Computed values

Within LAK with a full core hole on r2SCAN geometries, an O atom (neighbours Ga at 1.79 Å (which has 4 O), Ga at 1.87 Å (5 O), Zn at 1.91 Å (4 O)) in low-density amorphous structure of InGaZnO4 at 5.24 grams per cubic centimetre (quenched structure 3, no defects, broadening of 1 eV, energy axis shifted so the ZnO peak matches experiment) (remark: not checked against measurements; a learned potential made the glass) is found to have an O K-edge absorption intensity at the top of peak 1 of 3 (as a cross section) of 1.01 Mb, a peak absorption cross section at the oxygen K edge (2nd peak out of 3) of 1.05 Mb and a σ_peak (O K-edge XAS, peak 3 of 3) of 0.43 Mb.